formula, space group, measured, method, remark, result
tetragonal Cs2AuBr5, "I4mm, tetragonal", -, r²SCAN+rVV10, -, effective hole mass parallel to the ab plane 2.5 m₀; hole effective mass along c 2.3 m₀
monoclinic Sr2Au2Al, "C2/m, monoclinic", -, r2SCAN, -, shear elastic modulus 13.6 GPa; tensile modulus 36.7 GPa; Poisson's ratio σ 0.35; mass density 7.42 g/cc; B 39.6 GPa; universal anisotropy factor A_U 1.7
cubic Pb2Ac2O7, "Fd-3m, cubic", -, r2SCAN, -, occupation n_6s per Pb atom 1.0; occupied Pb 6s band center relative to the valence band maximum -6.60 eV; occupation n_6p per Pb atom 0.9; occupied Pb 6p band center relative to the valence band maximum -2.97 eV; occupation n_6d per Ac atom 1.0; occupied Ac 6d band center relative to the valence band maximum -2.06 eV
monoclinic ordered TlBa0.5Ca0.5Cl3, "P2_1/c, monoclinic", -, r²SCAN+rVV10, -, average partial charge on thallium by Bader partitioning 0.75 e; average partial charge on barium by Bader partitioning 1.61 e; average partial charge on calcium by Bader partitioning 1.60 e; average partial charge on chlorine by Bader partitioning -0.78 e
tetragonal Sr2Cu3AuAs4, "P-4m2, tetragonal", -, r2SCAN, -, lightness in the CIE L*a*b* color space 67; color coordinate a* -3; CIELAB b* -2; chroma (C*_ab) 4
orthorhombic LaAu, "Cmcm, orthorhombic", -, r2SCAN, "metallic, and in good metals electrons carry most of the heat", "κ_e (Wiedemann–Franz, 300 K) 31 W m⁻¹ K⁻¹; Pugh's ratio B/G 3.96; longitudinal sound velocity v_L 3.06 km s⁻¹; transverse wave speed c_T 1.33 km s⁻¹; v_m 1.50 km s⁻¹; Debye temperature (Θ_D) 148 K; minimum lattice thermal conductivity 0.35 W m⁻¹ K⁻¹"
orthorhombic Pt5Cu2Ga, "Pbam, orthorhombic", -, r2SCAN, -, reflectance at a wavelength of 450 nm 60 %; reflectance at a wavelength of 550 nm 65 %; reflectance at a wavelength of 633 nm 68 %; reflectance at a wavelength of 650 nm 69 %
monoclinic indium(III) sulfide, "Cc, monoclinic", "In2S3 (β, I41/amd): electronic permittivity = 6.5 (300 K, n-type); In2S3 (γ, P-3m1): refractive index = 2.84 (300 K, Sb-doped)", r²SCAN+rVV10 shifted to the HSE06 gap, -, refractive index n (λ → ∞) 2.38; high-frequency relative permittivity 5.65; index of refraction at 589 nm 2.58; optical birefringence (λ → ∞) 0.019; birefringence Δn at 589 nm 0.096; direct absorption edge (α = 1 μm⁻¹) 2.26 eV